{"compound": "Zr4AsN2S", "space_group": "P-6m2, No. 187", "system": "neutral vacant zirconium site (site 1 of 2), 32-atom cell", "method": "BEEF-vdW", "density of states within about 0.4 eV of the Fermi level [states/eV per atom]": 0.292}